Calculated properties

crystal  case  method  remark  result
clean (110) surface of AlAs  reaction H2S(g) → SH* + H* (dissociative adsorption; SH goes to the Al atom and H to the As atom) at two bonded surface atoms (bare Al and bare As), periodic cell with a 1.36 nm² cross section  r²SCAN+rVV10  charges from the smooth valence density  net Bader charge of the reacting As at the TS -1.60 e; net Bader charge of the reacting Al at the TS 2.04 e; net Bader charge of the reacting S at the TS -0.51 e; net Bader charge of the reacting H at the TS 0.10 e
clean GaAs(110)  reaction Ga(C2H5)3(g) → Ga(C2H5)2* + C2H5* (dissociative adsorption; Ga(C2H5)2 goes to the As atom and C2H5 to the Ga atom) at two top atoms that face each other across a trough (bare Ga and bare As), 1.35 nm² cell  r²SCAN+rVV10  -  Bader charge on the reacting As atom in the transition state -0.78 e; Bader charge on the reacting C atom in the transition state -0.50 e